interstitial C at the asymmetric 64° grain boundary (8 -9 1 12)/(3 2 -5 -18) in hcp Ru, site ranked 32 of 106 from the most stable by a learned potential, 0.8 solute atoms per nm² / r2SCAN / min. C-Ru interatomic distance, d_min: 1.94 angstrom / net Bader charge of the C solute atom: -0.79 e / Voronoi cell volume of the C solute: 9.3 Å³
carbon as an impurity at the asymmetrical 52.2° (3 -4 0)//(2 -11 10) boundary (Σ = 75) in RuAl with the CsCl structure, energetically lowest configuration sampled, 3.0 solute atoms per square nanometre / r2SCAN (remark: the solute changed the boundary's structure) / min. C-Ru interatomic distance, d_min: 1.94 angstrom / Bader charge averaged over the carbon impurity atoms: -1.17 e / average volume of the Voronoi polyhedra around the C solute atoms: 8.9 Å³